Simulation summary

compound	space group	system	theory	result
TiNb₆C₂N₅	Imm2	-	DFT (PBEsol)	mean density of states in a window of roughly ±0.4 eV centred on EF 0.435 states/eV per atom
YRu₄Si₆	I4̄2m	-4.5% uniaxial deformation along [110]	TM	mean density of states in a window of roughly ±0.4 eV centred on EF 0.362 states/eV per atom
CmPd₃	Pm3̄m	-	hybrid DFT (HSE06)	mean density of states in a window of roughly ±0.4 eV centred on EF 0.230 states/eV per atom; largest on-site spin moment 6.802 μ_B
CuGe₂Sb₃	Cc	under 1 GPa pressure	DFT (r2SCAN)	mean density of states in a window of roughly ±0.4 eV centred on EF 0.124 states/eV per atom
NbW2Mo8	C2/m	-0.8% biaxial strain in the (010) plane	hybrid DFT (HSE06)	mean density of states in a window of roughly ±0.4 eV centred on EF 0.398 states/eV per atom; E_strain 3.784 meV per atom; average in-plane normal stress (+ tensile, − compressive) -4.879 GPa
CoAlSn	Pnma	lattice fixed to that of CoAlGe	DFT (r2SCAN)	mean density of states in a window of roughly ±0.4 eV centred on EF 0.471 states/eV per atom
WAl₁₂	Im3̄	-	PBEsol+SOC	mean density of states in a window of roughly ±0.4 eV centred on EF 0.344 states/eV per atom
CoNi₃Si₄	Pmc2₁	-	DFT (r2SCAN)	mean density of states in a window of roughly ±0.4 eV centred on EF 0.265 states/eV per atom
Pd₁₂In₃Sn	P4/mmm	-	HSEsol	mean density of states in a window of roughly ±0.4 eV centred on EF 0.487 states/eV per atom
V15Co	Cmmm	-	r2SCAN-L	mean density of states in a window of roughly ±0.4 eV centred on EF 1.413 states/eV per atom
Ti8FeCo3In4	P1	-	r2SCAN+rVV10	mean density of states in a window of roughly ±0.4 eV centred on EF 0.809 states/eV per atom
Sn₉Si₇	P3m1	-	hybrid DFT (HSE06)	mean density of states in a window of roughly ±0.4 eV centred on EF 0.105 states/eV per atom